Computed values

Within a collision-limit estimate on CCSD(T)//PBE0-D3(BJ), the gas-phase reaction VCl3(SH) → VCl3 + SH (remark: not checked against measurements; the program warned about an electronic state) is found to have an upper-bound log10 k(p→∞) at 200 °C, with k in s⁻¹ of -7.8, an upper-bound log10 k(p→∞) at 300 °C, with k in s⁻¹ of -3.4 and an upper-bound log10 k(p→∞) at 400 °C, with k in s⁻¹ of -0.4. Within r2SCAN, the Li interstitial in orthorhombic PbZrO3 (remark: this charge state isn't settled) is found to have a nearest-neighbour Li–O distance, charge state -1 of 1.97 angstrom. Within rev-vdW-DF2, the elementary step CHC* → CH* + C* on the Al/Cu-terminated (101) surface of θ-CuAl2 (remark: not checked against measurements; the surface itself rearranges) is found to have a reaction energy E_rxn, non-interacting separate adsorbates of 0.40 eV. Within HSE06, Ca on Al's site next to Hf on Al's site in alpha-Al2O3 (R-3c) (charge +1, spin 1/2, about C1 symmetry, nucleus: O with 4 Al at 1.87 to 2.18 Å and 1 O at 2.12 Å, with the most spin) is found to have a smallest-magnitude principal value of the ¹⁷O hyperfine tensor of 19.5 MHz, a ¹⁷O principal hyperfine coupling constant (middle by magnitude) of 19.7 MHz, a ¹⁷O HFC principal value Aii (greatest in magnitude) of -220 MHz and an A_iso^core(¹⁷O) of 67.2 MHz. Within r2SCAN+rVV10, one H2O molecule on free-standing monolayer h-BN with a four-atom hole (one N and its three neighbours) whose 6 rim atoms each carry one H (at the transition state for passing through) is found to have a maximal single-atom displacement in the host sheet of 1.77 angstrom, a distortion energy of the sheet of 0.38 eV and a net spin moment of 0.00 μ_B. (001)-oriented polar orthorhombic Hf0.5Zr0.5O2 (space group Pca2_1) between short-circuited tantalum-terminated TaN(111) electrodes (8 cation planes thick, ordered alloy, rock-salt TaN strained to fit the film, abrupt single-domain model, polarization counted from cubic fluorite, with 1/2 O added and 1/2 H added for each outermost cation at its top interface, polarized toward the top interface, at the interface that the polarization points toward) was studied in r2SCAN+rVV10 (remark: not checked against measurements; an electrode reconstructed), where its Δz_max of the film's O beyond its outermost cations equals 1.70 angstrom. the reaction WCl6(g) + (CH3)3CNH2(g) → W(s) + CH3CCH(g) + HCN(g) + 6 HCl(g) was studied in optB88-vdW//rev-vdW-DF2 (remark: this method missed its lab check, putting depositions too far uphill), where its E_elec(products) − E_elec(reactants) equals 6.95 eV, its ΔrG at 200 °C, pi = 1 bar for every gas equals 1.89 eV, its ΔrG at 300 °C, pi = 1 bar for every gas equals 1.00 eV and its ΔrG at 400 °C, pi = 1 bar for every gas equals 0.11 eV. Within RPBE ΔSCF on r2SCAN+rVV10 geometries, a surface Pt atom (bonded to 9 Pt, and to C of the adsorbate; 1.0 Å below the adsorbate-free surface's top heavy atom; one of 2 alike) beside the adsorbed product of the step Ru(dmbd)(CO)3 → Ru(dmbd)(CO)2* + CO* (dmbd = 2,3-dimethylbutadiene) on 0.25 ML O(fcc)/Pt(111)-(2×2) (surface coverage 0.94 nm⁻²) (remark: its lab check passed, but had no case like this; the program warned about the relaxation's electronic state; the product may have lower forms) is found to have a BE(Pt 4f7/2) relative to the Fermi edge with single-line experimental calibration of 71.36 eV and a Pt 4f7/2 binding energy shift relative to the substrate peak of 0.29 eV. Within r2SCAN, C on Si's site next to interstitial Co in diamond cubic Si (Fd-3m) (in its lowest form at each charge) is found to have a defect relaxation volume for q = 0 of -24.4 Å3, a lower bound over defect orientations of the formation energy change per unit tensile biaxial strain in the (001) plane, defect charge 0 of 147 meV/%, an upper bound over defect orientations of the formation energy change per unit tensile biaxial strain in the (001) plane, defect charge 0 of 266 meV/%, a lowest slope of formation energy vs. tensile strain among defect orientations, uniaxial stress along [110], charge 0 of 69 meV/% and a strain derivative of the defect formation energy for uniaxial stress along [110] (tensile strain positive), charge state 0, maximum over defect orientations of 143 meV/%. An In atom (bonded to 6 O; 2.90 Å from the defect) at interstitial H (charge +1; as a hydroxyl; nearest metals In at 2.7 Å, Zn at 2.7 Å, In at 2.8 Å, In at 2.9 Å and In at 3.2 Å) in amorphous In-Zn-O with In:Zn = 5:1 was studied in r2SCAN (remark: such values missed their lab check, which had only other elements; a learned potential made the glass; includes a lasting rearrangement of the glass), where its ¹¹⁵In quadrupolar coupling constant C_Q equals -248 MHz and its quadrupole asymmetry parameter η equals 0.57. Zn on Hf's site in HfSiO4 (I41/amd) (net spin 0 μB at charge 0 and 1 μB at charge -1, in a metastable form at charge -1) was studied in DD-r2SCAN (remark: one charge is never the lowest (negative U)), where its mass-weighted displacement ΔQ between charge states 0 and -1 equals 6.35 amu^½ Å and its maximum ionic displacement between the 0 and -1 charge states equals 0.90 angstrom. H3PO4-mediated Si–N bond breaking with H3O⁺ participation in the Si(NH2)F2-N(SiH3)2 cluster model of SiN_x in aqueous media (extra explicit H2O: 3, etchant: 1 mol/L, preassociated, mechanism: associative) was studied in ωB97M-V/SMD//B3LYP-D4 (remark: this method missed its lab check), where its Gibbs free energy of the fourth intermediate (adduct) relative to the separated reactants at 25 °C equals -52.6 kJ mol⁻¹, its Gibbs energy at 25 °C of the fifth transition state, in which the silicon–nitrogen bond breaks, measured from the separate reactants equals -20.2 kJ mol⁻¹ and its Gibbs free energy of the product complex relative to the separated reactants at 25 °C equals -58.2 kJ mol⁻¹. Within TASK on r2SCAN geometries, In2O3 (Ia-3) with Lu on 1.56% of the In sites (4.8×10²⁰ cm⁻³) (periodic array of neutral dopants, site beside 6 O, at the undoped r2SCAN lattice, site symmetry 2, no spin-orbit coupling) (remark: the same calculation in HSE06 missed its lab check; another form is close in energy, and other methods may prefer it) is found to have a computed bandgap shift upon doping, measured between the host-like band edges of 0.048 eV. An O atom (bonded to 2 In and 1 Ga; 3.80 Å from the defect) at an O vacancy (charge +2; the missing O was bonded to 1 Ga and 2 Zn; nearest metals Zn at 2.2 Å, Ga at 2.7 Å, Zn at 2.8 Å, Zn at 3.0 Å and Ga at 3.5 Å) in amorphous InGaZnO4 (cooled at 3 K/ps) was studied in r2SCAN (remark: not checked against measurements; a learned potential made the glass; includes a lasting rearrangement of the glass; without the cell's charged background, about 0.2 eV higher per unit of positive charge; with the core hole its sign may differ), where its initial-state oxygen 1s core-electron binding energy minus its mean value in the film without defects equals -0.22 eV and its O 1s BE shift (initial state only, same atom, defective minus pristine) equals -0.04 eV. Within r2SCAN+rVV10, a free-standing (001) film of 10 cation layers cut from rutile (P42/mnm) TiO2 (2×2 cell, with 8 HF taken up on each face per 84 Å² cell) (remark: not checked against measurements; sensitive to the arrangement of H) is found to have an average Bader charge on the cations of cation plane 1, counting from the surface of higher vacuum energy of 2.40 e, an average Bader charge on the cations of cation plane 2, counting from the surface of higher vacuum energy of 2.38 e, an average Bader charge on the cations of cation plane 3, counting from the surface of higher vacuum energy of 2.36 e, an average Bader charge on the cations of cation plane 4, counting from the surface of higher vacuum energy of 2.37 e, an average Bader charge on the cations of cation plane 5, counting from the surface of higher vacuum energy of 2.37 e and an average Bader charge on the cations of cation plane 6, counting from the surface of higher vacuum energy of 2.37 e. Within r2SCAN on HSE06 geometries, Ca on Ga's site next to Cd on Ga's site in wurtzite GaN (P63mc) (charge -1, spin 1/2, about Cs symmetry, nucleus: Ca with 4 N at 2.21 to 2.25 Å, part of the defect, 2.24 Å from the atom with the most spin) is found to have a ⁴³Ca quadrupolar coupling constant CQ of -1.94 MHz and an integrated spin magnetization in the atom's Voronoi volume of 0.031 electrons. the surface reaction Mo(N(CH3)2)4(ads) → Mo(CH3NCH2)(N(CH3)2)3(ads) + H(ads) on Mo(110) at a preadsorbed Zn coverage of 14.3 nm⁻² (in-plane cell area 1.75 nm²) was studied in harmonic transition-state theory on rev-vdW-DF2 (remark: this method missed its lab check on clean surfaces' barriers; the barrier may be too high, as the path starts above the reactants' lowest state; may be too fast, as any rise to the separated fragments isn't counted), where its lg(k_fwd/s⁻¹) at 200 °C equals -4.3, its lg(k_fwd/s⁻¹) at 300 °C equals -1.8, its lg(k_fwd/s⁻¹) at 400 °C equals -0.1 and its log10 of the reactive sticking coefficient at 300 °C equals -11.5. Within LAK ΔSCF on r2SCAN geometries, a random atom in amorphous Ga2O3 (defect-free) (remark: not checked against measurements; a learned potential made the glass) is found to have a mean O 1s binding energy of 64 sites minus that of all O atoms in the defect-free film of -0.04 eV, an O 1s binding energy minus its mean over O atoms in the defect-free film, lowest of 64 sites of -1.10 eV, an O 1s chemical shift with respect to the average O 1s binding energy in the defect-free film, highest of 64 sites of 0.95 eV, an O 1s binding energy shift scatter (1σ, 64 sites) of 0.49 eV, a mean O 1s core-level binding-energy shift over the 3 sites bonded to 2 Ga (relative to the O mean in the defect-free film) of -0.74 eV and a mean O 1s core-level binding-energy shift over the 56 sites bonded to 3 Ga (relative to the O mean in the defect-free film) of -0.01 eV. Al diffusion along the Σ13 (431)[-111] symmetric tilt grain boundary in fcc Cu was studied in r2SCAN (remark: this method missed its lab check; may depend on the cell's width), where its minimum activation energy over directions, referenced to bulk diffusion equals -0.47 eV and its Qgb,min − Q_bulk + E_seg equals -0.65 eV. Within rev-vdW-DF2, the reaction HCOOH* → CHOH* + O* on Rh(211) precovered with 1.7 (MeCp) per nm² (1.78 nm² cell) (remark: this method missed its lab check on clean surfaces' barriers; the layer has a lower arrangement that the search missed; any barrier to entering the layer is left out) is found to have a TS energy vs. gas-phase reactant of -0.18 eV. Fe on In's site in InAl3P4 (P-43m) (an ordered alloy) was studied in HSE06 (remark: this method missed its lab check on levels), where its PL FWHM (300 K, electron capture, initial charge 0) equals 0.23 eV. An O atom (bonded to 1 Al at 1.90 Å and 2 Hf at 2.00 to 2.12 Å; 2.7 Å from the defect's centre; 1.9 Å into the monoclinic HfO2(001) from the electrode's outer plane) at a Ti vacancy (in the electrode's outer plane) in a stack of monoclinic HfO2(001) between Ti3AlC(001) electrodes was studied in LAK ΔSCF on r2SCAN geometries (remark: atoms' shifts narrowly missed their lab check; one small model of the interface; atoms move off their sites; the stack's own moments are left out; the shift's zero is unsure by a few tenths of an eV), where its O 1s binding energy shift referenced to the average in defect-free monoclinic HfO2(001) at 3–5.5 Å from the metal equals -0.48 eV. The Cl interstitial in sphalerite (ZnS) (atoms exchanged with reservoirs of the pure elements) was studied in r2SCAN with HSE06 band edges (remark: a lower state may be missing; not checked against measurements), where its defect formation energy at mid-gap equals 2.57 eV and its thermodynamically stable charge state at EF = E_VBM + Eg/2 equals 1 e. A Ge atom (bonded to 1 N at 1.92 Å and 3 Ge at 2.43 to 2.54 Å; bonded to the added N; 1.9 Å into the Ge from the interface) at a Ge dangling bond (backed by three Ge) with N in place of the Ge (charge 0; 1.1 Å into the Ge from the interface) in a stack of Al2O3 on (001)-oriented Ge was studied in HSE06 ΔSCF (remark: atoms' shifts narrowly missed their lab check; one small model of the interface), where its Ge 2p binding energy minus its mean over interior atoms of the germanium without the defect equals 0.23 eV.